DFT results

crystal	system	theory	remark	core-electron binding energy shift ΔCEBE of In 3d from the In mean in the defect-free film [eV]
InGaZnO$_4$ in a low-density amorphous state at 5.53 g/cm³	In atom (with a share of the trapped electrons; neighbours O at 2.02, 2.21 and 2.32 Å; nearest metal Zn at 2.43 Å; 2.98 Å from the defect) at an O vacancy holding one H (charge -1; as H on metal; the missing O was bonded to 3 In and 1 Ga; nearest metals Ga at 1.9 Å, In at 2.6 Å, In at 2.7 Å, In at 3.1 Å and Ga at 3.2 Å)	r2SCAN ΔSCF	not checked against measurements; a learned potential made the glass; metals trap two of the electrons, and in HSE06 such forms are almost never as stable as charge +1; includes a lasting rearrangement of the glass; without the cell's charged background, about 0.2 eV higher per unit of positive charge	-0.30